DFT results

r²SCAN ΔSCF on r²SCAN+rVV10 geometries run on O-precovered Ru(0001) (0.25 ML, hcp sites, 2×2), surface Ru atom (bonded to O and 9 Ru, and to Si of the adsorbate; 1.2 Å below the adsorbate-free surface's top heavy atom) beside intact adsorbed Si2Cl6, coverage 0.99 per nm² (remark: its lab check passed, but had no case like this; at best metastable, as a reacted form is lower) finished: binding energy of the Ru 3d5/2 photoemission line (zero at the Fermi level, calibrated using one measured line) = 279.83 eV, Ru 3d5/2 relative binding energy (substrate line set to zero) = -0.16 eV, initial-state Ru 3d5/2 chemical shift referenced to the substrate signal = -0.19 eV, final-state relaxation term in BE(Ru 3d5/2) − BE(substrate Ru 3d5/2) = 0.03 eV